Simulation summary

We ran rev-vdW-DF2//r²SCAN+rVV10 on the reaction C2H5* + H* → C2H6(g) (recombinative desorption) at two bonded surface atoms (Al-C2H5 and Sb-H) on otherwise clean AlSb(110) (1.61 nm² cell) (remark: not checked against measurements) and found that its reaction energy ΔE_r to the isolated products is -0.19 eV, its ΔE(ads. products), pre-desorption reaction energy is -0.41 eV and its product desorption energy is 0.22 eV.

When an isolated 1.76 nm thick (0001) slab of hexagonal niobium silicide NbSi2 in P6_222 (8-atomic-layer-thick film) is calculated with PBEsol on rescaled r²SCAN geometries, the density of states at the Fermi level is 0.614 states/(eV atom).

We ran PBEsol on rescaled r²SCAN geometries on the V_Al–Br complex in cubic Ni-Al compound Ni3Al in Pm-3m (Br coordination: 12 Ni, incl. E_f(V_Al) vs. elemental Al, Br source: Br2 gas) (remark: not checked against measurements; run without spin, though r2SCAN would give the crystal moments) and found that its solution energy without ZPE correction is 3.73 eV and its energy of solution corrected for zero-point vibrations using r2SCAN frequencies is 3.74 eV.

We ran HSE06 (relaxed in HSE06) on oxygen vacancy in amorphous mixed In–Zn oxide, metal ratio In:Zn = 1:2 (E_F at the CBM, referenced to ½O2) (remark: a learned potential made the glass; not checked against measurements) and found that its σ(E_f) at the most stable site across samples, q = +2 is 0.24 eV.

We ran RPBE at r²SCAN's lattice on the silicon–hafnium complex (Si_Ge–Hf_Ge) in α-quartz GeO2 in P3_121 (charge 0, C1 symmetry, local vibrational mode: the 3rd highest of 9, mainly a stretch of O-Si) (remark: its lab check passed, but had no case like this; may lie within the host's longitudinal optical band) and found that its harmonic frequency ω is 957 cm⁻¹.

When a sulfur atom occupying an oxygen lattice site (S_O) in monoclinic Ga2O3 (charge +1, spin 1/2, on the O site with 3 Ga at a mean 1.91 Å, about C1 symmetry, nucleus: O with 4 Ga at 1.89 to 2.12 Å, 2.92 Å from the atom with the most spin) is calculated with r²SCAN on HSE06 geometries (remark: this charge is never the stable one), the ¹⁷O quadrupole coupling constant is -2.04 MHz and the spin density integrated over the atom's Voronoi cell is 0.029 electrons.

When the rhenium–carbon complex (Re_Mo–C_S) in molybdenite (MoS2) in P6_3/mmc (2H polytype, at the measured lattice, charge 0, Cs symmetry, local vibrational mode: the 2nd highest of 3) is calculated with RPBE, the harmonic frequency ω is 589 cm⁻¹.

When gaseous WCl5(NMe3)⁺ (singlet, cation of: pentachloro(trimethylamine)tungsten) is calculated with ωB97X-D3(BJ), the widest Cl–W–N angle is 175 degrees.

We ran r²SCAN+rVV10 on rescaled rev-vdW-DF2 geometries on subsurface nitrogen occupying an interstitial position in Al-terminated theta-CuAl2(001) (4 N* per cell, areal density 5.5 nm⁻², weakest-binding one moved to its minimum-energy site 2.15–5 Å under the surface, other N* staying adsorbed) (remark: the same calculation in rev-vdW-DF2 missed its lab check on pure metals) and found that its ΔE relative to on-surface N is 0.72 eV.

We ran HSE06 on the nitrogen–silver complex (N_O–Ag_Zn) in zinc oxide ZnO (charge 0, spin 1, about C1 symmetry, nucleus: Zn with 3 O at 1.95 to 1.98 Å and 1 N at 1.97 Å, 1.97 Å from the atom with the most spin) (remark: the ground state is unsure; the isotropic part lacks core polarization) and found that its ⁶⁷Zn HFC tensor eigenvalue of least magnitude is -9.59 MHz, its ⁶⁷Zn principal hyperfine coupling constant (intermediate in magnitude) is -13.5 MHz and its largest-magnitude principal value of the ⁶⁷Zn hyperfine tensor is -14.8 MHz.

We ran rev-vdW-DF2 on the reaction CH3OH* → CH3O* + H* on Ir(211) precovered with 1.6 hfac per nm² (1.82 nm² cell, hfac: hexafluoroacetylacetonate) (remark: this method missed its lab check on clean surfaces' barriers) and found that its intrinsic activation energy of the surface step, from the adsorbed reactant is 0.86 eV and its reverse reaction barrier with respect to separately adsorbed products is 1.18 eV.

We ran ωB97M-V/C-PCM//B3LYP-D4 on Si-N bond breaking by aqueous N(CH3)4⁺/OH⁻ etchant in the Si nitride model cluster Si(NH2)2F-N(SiH3)2 (microsolvated by 3 additional H2O, c(preassociated etchant) = 1 mol/L, associative path) (remark: this method missed its lab check) and found that its G_rel of the reactant complex (RC) at 25 °C, with the infinitely separated reactants set to zero is 37.2 kJ/mol, its relative Gibbs energy of TS1 (Si-O bond forming and H transfer, 25 °C, separated reactants taken as zero) is 38.2 kJ/mol, its G_rel of the intermediate (adduct, 25 °C, separated reactants as reference) is -19.3 kJ/mol, its ΔG_TS2 (Si-N breaking + H transfer, T = 25 °C, relative to the free reactants) is 38.6 kJ/mol and its relative free energy of the product complex (PC) at 25 °C, with the sum of the isolated reactants set to zero is -34.5 kJ/mol.